Simulation summary

[r²SCAN+rVV10] ZnMgSe2 (No. 115), Si_Se defect, an ordered alloy (remark: this charge state isn't settled): Bader charge of the Si atom (defect charge +4) = 0.79 e, Bader charge of the Si atom (defect charge +2) = 0.45 e, Bader charge of the Si atom (defect charge 0) = -0.78 e, Bader charge of the Si atom (defect charge -1) = -1.08 e
[ωB97M-V/SMD//B3LYP-D4 with 12 explicit outer waters] addition of neutral C2H4O2 to [MoO(OH)3(H2O)] yielding [MoO(C2H3O2)(OH)2(H2O)2] in aqueous medium, ligand, in any protonation state: acetate (remark: not checked against measurements, and ωB97M-V/SMD's mean absolute error on binding constants is 2.5 log units): log10 of the equilibrium constant at 25 °C = 3.7, standard Gibbs energy of reaction at 25 °C = -21.1 kJ/mol
[r²SCAN] Ga-Zn-O in the amorphous phase (Ga:Zn at. ratio 1:2), Zn atom (bonded to 4 O; 2.51 Å from the defect) at interstitial H (charge +1; as a hydroxyl; nearest metals Ga at 2.4 Å, Zn at 2.5 Å, Zn at 2.6 Å, Zn at 2.8 Å and Ga at 2.9 Å) (remark: not checked against measurements; a learned potential made the glass; includes a lasting rearrangement of the glass; without the cell's charged background, about 0.2 eV higher per unit of positive charge; with the core hole its sign may differ): initial-state Zn 1s binding-energy shift (relative to its element's mean in the defect-free film) = 0.07 eV, initial-state Zn 1s binding-energy shift (relative to the same atom without the defect) = 0.01 eV
[HSE06] ZB InP, V_In–Hf_In complex, in the lowest form on its migration path (remark: the same calculation in r2SCAN missed its lab check): relaxation volume (charge -2, Fermi level at the valence band top) = -17.6 Å³, relaxation volume (charge -2, Fermi level at the conduction band bottom) = -45.9 Å³
[RPBE + defect scattering theory] PtSi (No. 62), O at a vacancy of Pt near Pt on Si's site (remark: not checked against measurements; the crystal distorts easily, so it may depend on the cell; may depend on the cell's size): residual resistivity in the dilute limit (averaged over directions) = 55.0 μΩ cm per at.%
[DD-PBE0 on r²SCAN+rVV10 geometries] (Pb + F)-doped rutile TiO2 (16-f.u. cell, 1 Ti replaced with Pb, 2 O replaced with F), lowest arrangement found, stress-free, space group C2 (remark: not checked against measurements; the rutile cell can't hold a distortion that may lower it): calculated band gap = 1.78 eV
[HSE06] diamond-cubic Ge (Fd-3m), interstitial Cr, at the measured lattice, charge +1, spin 5/2, about Td symmetry, nucleus: Ge with 4 Ge at 2.43 to 2.44 Å, 5.01 Å from the atom with the most spin, mean of 4 alike (remark: the isotropic part lacks core polarization): isotropic ⁷³Ge hyperfine coupling a = -2.30 MHz, axial ⁷³Ge hyperfine coupling b (A∥ = a + 2b) = -0.01 MHz
[PBEsol on HSE06 geometries] amorphous SiO2 with an orthorhombic Hf0.5Zr0.5O2(100) overlayer, O vacancy (charge +2; 3.0 Å into the amorphous SiO2 from the interface; nearest its centre are O at 2.4 Å, O at 2.6 Å and Si at 2.6 Å) in a stack (remark: atoms' shifts narrowly missed their lab check; one small model of the interface; the alloy is an ordered stand-in): initial-state O 1s binding-energy shift caused by the defect (one atom 2.9 Å from the defect's centre) = 1.39 eV, initial-state O 1s binding-energy shift caused by the defect (one atom 3.1 Å from the defect's centre) = 0.54 eV, initial-state Si 2p binding-energy shift caused by the defect (one atom 3.2 Å from the defect's centre) = 0.75 eV, initial-state O 1s binding-energy shift caused by the defect (one atom 3.2 Å from the defect's centre) = 1.43 eV, initial-state O 1s binding-energy shift caused by the defect (one atom 3.3 Å from the defect's centre) = 0.34 eV, initial-state O 1s binding-energy shift caused by the defect (mean over 2 atoms 3.4 Å from the defect's centre, the lower in value of 2 sorts there) = 0.42 eV
[PBEsol] α-cristobalite SiO2(101) with 4.9 single silanols per nm², band of the symmetric Hf-O stretch of O bonded to C and Hf (one mode per cell) at the reacting site after the step O-Hf(OMe)3* → O-HfH(OMe)2* + H2C=O (earlier: Hf(OMe)4 monomer binds at O-H and loses OMe as MeOH), 1.6 nm² cell (remark: not checked against measurements; another conformer than in r2SCAN+rVV10; the product may have lower forms; less sure, as it couples to atoms that were held): infrared intensity (per cell, field normal to the surface) = 11 km/mol
[optB88-vdW//rev-vdW-DF2] NiAl(100) surface reaction AlH(N(CH3)2) → AlH + N(CH3)2 (Al termination, all species adsorbed) (remark: the same calculation in rev-vdW-DF2 missed its lab check): activation barrier from the adsorbed reactant = 0.70 eV
[PBE0-D3(BJ)/SMD//B3LYP-D4] Si–N bond cleavage in the silicon nitride cluster model Si(NHSiH3)(NH2)2-NHSiH3 by HF with HCl in aqueous solution, 3 further explicit waters, etchant at 1 mol/L, its parts already together, an alternative to the lowest path found, associative path (remark: this method missed its lab check; ωB97M-V's Si-N barriers are far below those from measured etch rates): Gibbs energy barrier at 25 °C (largest rise from the reactants or any minimum reached first) = 36.7 kJ/mol
[HSE06 + one-dimensional multiphonon theory] zinc-blende AlAs, V_Al defect, net spin 2 μB at charge -1 and 1 μB at charge -2 (remark: the spin is unsure; the carrier changes its orbital on the way; from an extrapolated curve; other routes probably dominate; such values missed their lab check badly, and real capture can be far faster): direct multiphonon capture cross-section at 300 K (hole capture at charge -2) = 1.6e-22 cm², direct multiphonon capture cross-section at 450 K (hole capture at charge -2) = 1.3e-20 cm², direct multiphonon capture coefficient at 300 K (hole capture at charge -2) = 1.9e-15 cm³/s, activation energy of the capture cross-section near 300 K (hole capture at charge -2) = 0.27 eV